Calculated properties

formula	system	theory	smallest bonded Al–O distance [Å]	max. Al-O bond distance [Å]	length of the Al-Cl bond to the adsorbed species [Å]
pristine α-Al2O3(1-102)	surface Al atom (bonded to 5 O, and to Cl of the adsorbate; 0.3 Å below the adsorbate-free surface's top heavy atom) beside intact adsorbed HfCl4, coverage 0.82 per nm²	r²SCAN+rVV10	1.83	1.98	2.30